Calculated properties

## hcp elemental silver, Na on a lattice site, substitution level 1/36
mBEEF results
remark: doubtful: it includes the strain energy of another functional's geometry
substitution energy: -0.19 eV

## MgHg2Te3 (Cc), (010) surface, 13.7 Å film
PET-OMat-S+D3(BJ) (machine-learned potential) results
surface energy: 0.36 J/m²

## InSbSe3, Ti replacing In in a sheet, substitution level 1/4
DFT (r2SCAN) results
remark: doubtful
lattice constant a: 3.949 Å
change in area per atom: -0.797 %

## CuFeBr3I (P1), Se substituting for Br (site 2 of 3), 1 in 12
DFT-PBEsol results
remark: doubtful
substitution energy: 1.40 eV

## BaMgF4 (barium magnesium fluoride) (Cmc2_1), (010)-oriented surface, 21.9 Å slab
DFT (r2SCAN) results
ionization energy: 8.51 eV

## BaCoTaO5 (C2/c), (010) surface, 9.5 Å film
DFT (r2SCAN) results
ionization energy: 5.42 eV

## Ca4IrO6 (R-3c), Mo replacing Ir, substitution level 1/4
DFT (r2SCAN) results
remark: doubtful
substitution energy: -4.24 eV

## (11-20)-oriented Al2BP2As surface (P3m1), 7.4 Å slab
hybrid DFT (HSE06) results
calculated smallest direct gap: 1.703 eV

## Y5Ru4Ga (P4/mmm)
DFT-PBEsol results
density of states within about 0.4 eV of the Fermi level: 0.701 states/eV per atom

## Mo2Zn, (10-10) thin film, thickness ≈ 12 Å, indexed as {211} in the underlying cubic cell, Al substituted for the outermost Mo
DFT (r2SCAN) results
density of states within about 0.2 eV of the Fermi level: 0.317 states/eV per atom

## Fe2CoPt3 (P2/m)
SevenNet-0 (machine-learned potential) results
shear modulus (Hill average): 47.08 GPa
Young's modulus (Hill average): 129.8 GPa
Poisson's ratio (Hill average): 0.379
longitudinal speed of sound in a polycrystal: 3.995 km/s
transverse speed of sound in a polycrystal: 1.762 km/s
elastic Debye temperature: 246.9 K

## BiSbSe2Cl2 (Pm)
HSE06+D3(BJ) results
calculated band gap: 1.53 eV

## Sr2Ga2Ge (C2/m), (010) surface, 8.4 Å film
DFT (r2SCAN) results
surface energy: 0.78 J/m²

## TlCO2H, (001) thin film, ~9 Å thick
DFT-PBEsol results
ionization energy: 6.18 eV

## ZrSnS2Te2 (Pm), sheet, 5 layers
DFT (LDA) results
remark: doubtful
work function: 5.78 eV

## HfTiSnS6 (R3), atomically thin sheet, layer count 2
MS1 results
hole mass (harmonic mean over directions): 0.343 m_e